Computed values

With DFT-PBEsol, we obtain for W₂Co₆AlCu₃ [I4mm] a formation energy referenced to the P4/mmm phases of WCo₃Al₂ and WCo₃Cu₂ of 1.871 meV atom⁻¹, a Poisson's ratio (Voigt–Reuss–Hill average) of 0.308, an isotropic aggregate VP of 5.591 km/s, a vt (polycrystal) of 2.944 km/s and a Debye temperature from elastic wave velocities of 433.0 K.